Calculated properties

compound  case  functional  remark  ΔE w.r.t. AbBcBbA BcCaCcB stacking [meV per unit cell]  van der Waals gap (distance between facing atomic planes) [angstrom]  potential step ΔV (upper minus lower vacuum) [mV]
parallel bilayer of MoSi2N4 with its upper layer shifted 5/12 of the cell's long diagonal from AbBcBbA AbBcBbA stacking  at -4% biaxial strain, sites lettered from the bottom, anions in capitals, AbBcBbA BcCaCcB is at 1/3  r²SCAN+rVV10  not checked against measurements  5.05  3.024  55.1